CuRh2Se4 (Fd-3m), -2.25% biaxial strain in the (100) plane, other dimensions held
functional: PBEsol
average DOS within approximately ±0.4 eV of the Fermi level: 0.420 states/eV per atom
strain energy per atom: 14.56 meV per atom
mean biaxial stress (tension positive): -5.630 GPa

CoMoNi2Si4W (P1, no. 1)
functional: r2SCAN+rVV10
average DOS within approximately ±0.4 eV of the Fermi level: 0.461 states/eV per atom